Within HSE, tetragonal PrTlMo₂O₈ in #126 (remark: doubtful) is found to have a computed largest energy gap near the Fermi level of 3.395 eV and a computed energy of the lowest unoccupied state relative to the highest occupied state of 3.395 eV. A neutral Ga vacancy (10-fold site) in orthorhombic MnFe₆Ga₆ in #71 (26-atom cell, from the pure elements) was studied in SevenNet-0 (machine-learned potential), where its defect formation energy equals 1.08 eV.